Compound, Symmetry, Functional, Remark, E_form [eV/atom], experiment
Mo2SSe3, "P3m1, trigonal", optB88-vdW, -, -0.76, -
Ba2TiSnO6, "Fm-3m, cubic", RPBE, -, -2.52, -
Ga2SeS, "R3m, rhombohedral", PBE+D3(BJ), -, -0.64, -
Li2TaNbO6, "R-3, rhombohedral", PBE, doubtful: it includes the strain energy of another functional's geometry, -2.66, -
Co2Ni2SiGe3, "Pm, monoclinic", LAK, doubtful: it includes the strain energy of another functional's geometry, -0.06, -
α-iron(III) phosphate, "P3121, trigonal", PBE, not the ground state, -1.82, "formation enthalpy = -1267 kJ/mol (α, 298 K)"
GaAlNSb, "Pmm2, orthorhombic", PBE, -, -0.13, -
HgZnSTe, "R3m, rhombohedral", SevenNet-0 (machine-learned potential), -, -0.31, -
Ni4GeSi, "C2/m, monoclinic", r2SCAN, doubtful: it includes the strain energy of another functional's geometry, -0.27, -
PbCd2SSe2, P-3m1, WC, -, -0.57, -
Ca2HfO4, "Pbam, orthorhombic", BLYP, doubtful: it includes the strain energy of another functional's geometry, -3.51, -
neodymium manganite, "Pm-3m, cubic", r²SCAN+rVV10, not the ground state; doubtful: it includes the strain energy of another functional's geometry, -2.97, -
AlWN2, P63/mmc, SevenNet-l3i5 (machine-learned potential), -, -0.62, -
Ir2PtNiSi4, "Pm, monoclinic", vdW-DF-C09, -, -0.64, -
AlB3N4, "Pmm2, orthorhombic", PBE+D3(BJ), -, -0.81, -
HgSO4, F-43m, r2SCAN, doubtful: it includes the strain energy of another functional's geometry, -0.95, HgSO4 (Pmn21): formation enthalpy = -707.5 kJ/mol (298 K)
Cu4In3AlO8, C2/m, vdW-DF-cx, doubtful: it includes the strain energy of another functional's geometry, -1.40, -
CoZnO2, "P3m1, trigonal", PBEsol, -, -1.04, -
ScVSi2, "Pmma, orthorhombic", MACE-MPA-0 (machine-learned potential), -, -0.44, -
frohbergite (iron ditelluride), -, r2SCAN, doubtful: it includes the strain energy of another functional's geometry, -0.07, formation enthalpy = -17.2 kcal/mol (298 K)
CdHg2S3, "Imm2, orthorhombic", RPBE, -, -0.55, -
AgCuAu2Sn2, "Cmcm, orthorhombic", PBE, -, -0.09, -
Ga3Al3N5P, "Cm, monoclinic", PBEsol, -, -0.79, -
tetragonal perovskite strontium hafnium oxide, -, LDA, doubtful: it includes the strain energy of another functional's geometry, -3.71, "SrHfO3 (monoclinic): formation enthalpy = -1827 kJ/mol, or -3.787 eV/atom"